Simulation summary

With MACE-MPA-0 (machine-learned potential), we obtain for Sc₃Au₂Al₃Zn [Cm] (remark: doubtful: the cell and its end members may not have kept one structure) an energy relative to the composition-weighted average of Sc₃Au₂Zn₄ and Sc₃Au₂Al₄ in their C2/m forms of -10.34 meV/atom.

With hybrid DFT (HSE06), we obtain for Sc₃Au₂AlZn₃ [Cm] (remark: doubtful: it includes the strain energy of another functional's geometry) an energy relative to the composition-weighted average of Sc₃Au₂Zn₄ and Sc₃Au₂Al₄ in their C2/m forms of -10.81 meV/atom.